Calculations on CpH adsorbed on Al-terminated γ-TiAl(110) with rev-vdW-DF2 yield a smallest bond length between C of the adsorbate and Al of the surface of 2.25 Å and a maximum C-C bond length within the adsorbate of 1.52 Å.